DFT results

uncovered (0001) face of cobalt, surface Co atom (bonded to 2 H and 9 Co; 0.1 Å above the adsorbate-free surface's top heavy atom) beside reacted H2Se (split into Se (on Co) and 2 × H (on Co)), 1.19 nm⁻² coverage by r2SCAN ΔSCF on r2SCAN+rVV10 geometries (remark: its lab check passed, but had no case like this; its calibration, in a metal, may not carry over; other products may be lower; about the mean of a spin-split line) => Co 2p3/2 core-level binding energy relative to E$_F$ (calibrated against one experimental peak) 778.38 eV